Calculated properties

Compound & System & Theory & Highest occupied level of the slab relative to the vacuum level before reaction [eV] & Lowest unoccupied level of the slab relative to the vacuum level before reaction [eV] & top of the slab's occupied states relative to vacuum at the end of the step, with any evolved gas removed [eV] & E$_{LUMO}$ − E$_{vac}$ of the slab (after the step, any gaseous product desorbed) [eV] \\
\hline
single-silanol-terminated (101) surface of α-cristobalite SiO$_{2}$ with a hydroxyl density of 4.9 nm⁻² & etch step (*CH2)2(*O)SiF + HF(g) + HF(g) → (*CH2)2SiF2 + *OH + HF(g) (HF breaking the Si-O back bond, with a second HF as the proton's relay; CH2 in place of two of the site's O neighbours), 1.63 nm² surface cell & r2SCAN+rVV10 & -7.67 & -1.38 & -8.01 & -1.45 \\